compound	space group	case	theory	remark	lattice thermal conductivity at 300 K with defect scattering from force-constant changes only [W/mK]
3C-SiC	F-43m	Cr on C's site, charge +2, 2 unpaired electrons, Cr relaxed off the site, like an interstitial beside a vacancy, no free-carrier scattering, 1e20 defects/cm³	PBEsol (partly with r2SCAN force constants) + T-matrix and Boltzmann transport	the same calculation in r2SCAN missed its lab check on dopants that give free carriers; the defect's scattering is probably a little low; leaves out scattering by the defect's spin or reorientation; may not be converged in the phonon mesh; from a small supercell, whose images affect the defect strongly; the force constants are rough; sensitive to a small gap between the defect's levels	135